Within DFT-r2SCAN, the (0 1 0) surface plane of C12 Fr1 N12 O11 Rb11 Se1 (space group No. 1) is found to have a surface energy of 0.22 J/m².
Mg1 O6 Pd1 Te1 (space group No. 150) was studied in DFT-r2SCAN, where its electronic permittivity by r2SCAN equals 5.78.
Within DFT-r2SCAN, EuGa3Nb12O35F (space group P1) is found to have a density of 5.43 g/cm³, an energy above competing phases of 93 meV/atom and a cohesive energy of 6.36 eV/atom.
Cu4 In1 O8 Zn2 (space group No. 139) was studied in DFT-r2SCAN, where its shear modulus equals 37 GPa and its Young's modulus equals 102 GPa.